{"formula": "near-interface C_O in an a-HfO2/a-In2O3 stack", "case": "within non-crystalline In2O3, 2.3 Å from interface no. 1", "xc": "HSE06", "remark": "one site in one model; one charge is only metastable; the glass itself may hold the carrier; includes a wider rearrangement of the stack; a lower state of another sort isn't counted; an unsure charge correction; this method missed its lab check", "transition level above valence band of amorphous In2O3 (+6/+4) [eV]": 2.71}